Computed values

monoclinic Zn2CoMnO4 (Pm, monoclinic)
functional: r2SCAN+U
Young's modulus: 97 GPa

cubic GdN (Fm-3m, cubic)
functional: r2SCAN
Young's modulus: 276 GPa

monoclinic NaAgFe2S4 (Pc, monoclinic)
functional: r2SCAN
Young's modulus: 35 GPa

triclinic In3WO6 (P-1, triclinic)
functional: r2SCAN+U
Young's modulus: 163 GPa

trigonal Ni2Pd5Cu4Au (P-3m1, trigonal)
functional: r2SCAN
Young's modulus: 132 GPa

tetragonal Cu3GaIr4Os2Ta2S16 (I-42m, tetragonal)
functional: HSE06
Young's modulus: 123 GPa
shear modulus: 46 GPa
bulk modulus: 120 GPa

triclinic B46C13 (P1, triclinic)
functional: r2SCAN
Young's modulus: 523 GPa